DFT results

| Compound | Case | Functional | Remark | Initial-state In 1s binding-energy shift (relative to its element's mean in the defect-free film) [eV] | Initial-state In 1s binding-energy shift (relative to the same atom without the defect) [eV] |
|---|---|---|---|---|---|
| amorphous InGaZnO4 | In atom (neighbours O at 2.06, 2.09, 2.11, 2.17 and 2.18 Å; nearest metal Ga at 2.91 Å; 2.55 Å from the defect) at interstitial H (charge +1; as a hydroxyl; nearest metals In at 2.6 Å, In at 2.6 Å, In at 2.8 Å, Ga at 3.3 Å and In at 3.3 Å) | r2SCAN | not checked against measurements; a learned potential made the glass; without the cell's charged background, about 0.2 eV higher per unit of positive charge; with the core hole its sign may differ | 0.01 | 0.42 |